## YSc3In2N6 (Pmm2)
DFT-PBEsol results
cell length a: 3.264 Å
b lattice parameter: 4.619 Å
cell parameter along the c axis: 9.708 Å